{"formula": "AcTlSe2", "sg": "No. 166", "xc": "r²SCAN", "hole eff. mass (directional harmonic avg.) [m₀]": 0.352}